First-principles data

Fe₂TaHf [P4/mmm, no. 123] by DFT-r2SCAN -> max. atomic-sphere spin moment ms 1.40 μ_B